- Ag-Cu-Ru compound Ag3CuRu2 (space group Amm2), -0.75% biaxial strain parallel to (001): DFT (PBEsol) electronic DOS in a window of about ±0.2 eV centered on the Fermi energy 1.159 states/eV per atom, maximum local spin moment 0.000 Bohr magnetons, strain energy 1.584 meV atom⁻¹, half-trace of the in-plane stress tensor (compression negative) -2.123 GPa